First-principles data

1. barium triselenide (BaSe3) in P-421m, temperature: 600, bands: hse06, carriers: electrons, doping: 19: perturbation theory (r2SCAN) electronic permittivity, as AMSET was given it 7.2
2. silicon carbide (SiC) in R-3m, temperature: 900, bands: hse06, carriers: holes, doping: 19: perturbation theory (r2SCAN) electronic permittivity, as AMSET was given it 7.2